| Formula | Symmetry | Case | Theory | Remark | Result |
|---|---|---|---|---|---|
| K4Ba8SbAs3O4 | Pm | (121) surface, against: Si | band alignment (HSE06, as a correction to r2SCAN+rVV10) | - | barrier for electrons from silicon by HSE06 3.56 eV; barrier for holes from silicon by HSE06 -3.52 eV; limiting barrier from silicon by HSE06 -3.52 eV |
| In(SeO4)(OH) | P-1 | (100) surface, against: Si | band alignment (HSE06, as a correction to r2SCAN+rVV10) | about 0.9 eV more on a face of like energy | barrier for electrons from silicon by HSE06 -1.55 eV; limiting barrier from silicon by HSE06 -1.55 eV |
| Ba6BiAl(BO3)6 | R-3 | (3-2-12) surface, against: Si | band alignment (HSE06, as a correction to r2SCAN+rVV10) | about 0.6 eV more on a face of like energy | barrier for electrons from silicon by HSE06 3.72 eV |